First-principles data

Crystal	Space group	System	Theory	Remark	Result
clean Ru(0001) surface	-	band of the up-and-down vibration of H bonded to three Ru (mixed with the in-plane vibration of H bonded to three Ru; one mode per cell) at the reacting site after the step BH3 → BH2* + H*, A_cell = 1.0 nm²	PBEsol	such values missed their lab check in r2SCAN+rVV10; the product may have lower forms	harmonic wavenumber 1254 cm-1
α-cristobalite SiO2(101) slab bearing 4.9 single silanols (≡Si-OH) per square nanometer of surface	-	band of the O-H stretch of hydrogen-bonded OH bonded to Si (the higher in wavenumber of 2 such; one mode per cell) at the reacting site after the step Si-O-H* + HfCl4 → Si-O-HfCl3* + HCl (earlier: SiCl4 binds at O-H and loses Cl as HCl, then H2O replaces the grafted group's Cl with OH, releasing HCl (three times)), A_cell = 1.6 nm²	rev-vdW-DF2	such values missed their lab check in r2SCAN+rVV10; the product may have lower forms	harmonic wavenumber 3410 cm-1
α-Ge	-	(Sb_Ge + Al_Ge) complex, at the measured lattice, charge 0, C3v symmetry, local vibrational mode: the 2nd highest of 2, mainly a stretch of Sb-Al	PBEsol	-	harmonic wavenumber for a supercell of 64 lattice sites with single-k-point sampling 320 cm-1
adsorbate-free β-Si3N4(0001) surface	-	band of the rock of CH3 bonded to two Si (mixed with the umbrella of CH3 bonded to two Si; one mode per cell) at the reacting site after the step SiMe3(NMe2) → SiMe3* + NMe2*, A_cell = 1.5 nm²	r²SCAN+rVV10	such values missed their lab check in r2SCAN+rVV10; the product may have lower forms	harmonic wavenumber 1142 cm-1; harmonic frequency of the deuterated isotopologue (D replacing H) 841 cm-1
ZrHfO4	No. 7	(Si_Hf + Mg_Hf) complex, polar orthorhombic phase, Hf and Zr in alternate (001) planes, charge -2, C1 symmetry, local vibrational mode: the 2nd highest of 3	PBEsol at r²SCAN's lattice	its lab check passed, but had no case like this	harmonic wavenumber 860 cm-1
m-HfO2	-	(H_i + La_Hf) complex, charge +1, C1 symmetry, local vibrational mode: the 2nd highest of 2, a bend or wag of H across its bond to O	r2SCAN	-	harmonic wavenumber 874 cm-1; ω_harm (¹⁶O→¹⁸O, one O at 0.98 Å from defect H) 870 cm-1
clean Mo(110) surface	-	band of the torsion of CH3 bonded to three Mo (mixed with the rock of CH3 bonded to three Mo; one mode per cell) at the reacting site after the step AlMe3 → AlMe2* + Me*, A_cell = 1.1 nm²	r²SCAN+rVV10	such values missed their lab check in r2SCAN+rVV10; the product may have lower forms	harmonic wavenumber 480 cm-1; harmonic frequency of the deuterated isotopologue (D replacing H) 342 cm-1
Cl-capped (001) face of silicon with 2×1 periodicity	-	band of the Ge-Si stretch of Si bonded to three Cl and Ge (mixed with the symmetric Si-Cl stretch of Cl bonded to Si; skeletal bend at Si bonded to three Cl and Ge; one mode per cell) at the reacting site after the step SiCl2(g) + Cl* → SiCl3* (at a surface Ge atom next to Ge), A_cell = 2.4 nm²	r²SCAN+rVV10	the product may have lower forms	harmonic wavenumber 326 cm-1
w-AlN	-	(Y_Al + B_Al) complex, charge +1, Cs symmetry, local vibrational mode: the 2nd highest of 2	HSE06 at r²SCAN's lattice	-	harmonic wavenumber 997 cm-1
β-Ga2O3	-	(S_O + Li_Ga) complex, charge +2, at a 6-fold site of Ga and a 4-fold site of O, C1 but nearly Cs symmetry, local vibrational mode: the highest of 2	RPBE at r²SCAN's lattice	its lab check passed, but had no case like this	harmonic wavenumber 855 cm-1
amorphous InGaZnO4 with 6.9 OH per nm²	-	band of the W-O stretch of O bonded to Ga and W (mixed with the Ga-O stretch of O bonded to Ga and W; one mode per cell) at the reacting site before the step O-H* + O-WF5* → (O)2WF4* + HF (earlier: WF6 binds at O-H and loses F as HF), 1.2 nm² cell	PBEsol	such values missed their lab check in r2SCAN+rVV10; one small patch, and a learned potential made the glass	harmonic wavenumber 850 cm-1
clean Si0.5Ge0.5(001)-2×1	-	band of the antisymmetric deformation of CH3 bonded to Si (2 modes per cell) at the reacting site after the step SiH3CH3(g) → SiH2CH3* + H* (at the two atoms of one dimer (bare Si and bare Si)), 2.5 nm² cell	PBEsol	the product may have lower forms	intensity-weighted mean harmonic frequency 1375 cm-1